Crystal & Space group & Case & Functional & Remark & Result \\
\hline
Cd1 Cs2 S2 & #72 & point defect Ga_Cd, 1/6 substitution & r²SCAN & - & total spin magnetic moment of the cell 1 μB; maximum spin magnetic moment on a single atom 0.235 μB \\
Mo1 Ta1 W4 & #11 & - & LDA & doubtful: it includes the strain energy of another functional's geometry & heat of formation -0.06 eV atom⁻¹ \\
Ag1 F6 Ti1 & #2 & neutral point defect Ag_i, 32-atom supercell & r²SCAN & - & calculated largest energy gap near the Fermi level 2.550 eV; calculated energy gap between occupied and unoccupied states 0.000 eV \\
In2 La1 Mg1 Pd4 & #166 & point defect Pb_Mg, 1/4 substitution & r²SCAN & - & unit-cell parameter a 4.568 Å; cell length c 26.39 Å; average distance from the dopant site to its 8 nearest neighbors 2.813 Å; ΔV/V (per-atom volumes) 1.607 % \\
SrBeAsH & P4/nmm & neutral As-on-Be antisite, 32-atom cell & LDA & doubtful & total spin magnetic moment of the cell 0.001 μB; maximum spin magnetic moment on a single atom 0.000 μB \\
Au1 Cs2 Cu1 Se2 & #12 & - & PET-OMAD-S (machine-learned potential) & - & heat of formation -0.72 eV atom⁻¹ \\
Co2 Ir3 Rh1 Ru4 & #5 & - & GGA-PBEsol & - & ρ 15.37 g cm⁻³; average nearest-neighbor distance 2.533 Å; unit-cell parameter a 4.569 Å; cell length b 13.15 Å; cell length c 4.569 Å; conventional unit cell angle β 109.0 deg \\
Sr5Mg & P-62m & (10-10) surface, 12.1 Å film & BLYP & - & γ_surf 0.41 J/m2 \\
Cu1 Ni2 & #141 & - & GGA-PBEsol & - & mean atomic volume 10.7 Å^3/atom \\
Au5 Ta1 (110) & #12 & t_film = 8.3 Å & r²SCAN+D3(BJ)-ATM & doubtful: it includes the strain energy of another functional's geometry & γ_surf 1.50 J/m2 \\
Al1 Ba2 Pd6 Sb1 (11-20) & #166 & t_film = 10.3 Å & optB88-vdW & doubtful: it includes the strain energy of another functional's geometry & γ_surf 0.89 J/m2 \\
Cu1 In1 Mg1 Ti1 (110) & #99 & t_film = 6.4 Å & r²SCAN & - & γ_surf 1.18 J/m2 \\